Calculated properties

- L10 NiCu (space group P4/mmm): GGA-PBEsol E_f 0.05 eV per atom
- TlMoAsS (space group R3m, No. 160): r2SCAN+rVV10 E_f -0.43 eV per atom
- In2Ba3P4 (space group C2/c, No. 15): HSEsol E_f -0.96 eV per atom
- Hf2NiSrO6 (space group P21, No. 4): r2SCAN+U E_f -3.14 eV per atom
- MoIn2O6 (space group P63/mcm, No. 193): r²SCAN E_f -1.69 eV per atom
- Au3YO6 (space group R-3, No. 148): r²SCAN E_f -1.04 eV per atom
- PtSmGeBr7 (space group P21/m, No. 11): r2SCAN+rVV10 E_f -1.16 eV per atom
- MnFeO3H (space group Cmc21, No. 36): r2SCAN+U+rVV10 E_f -1.61 eV per atom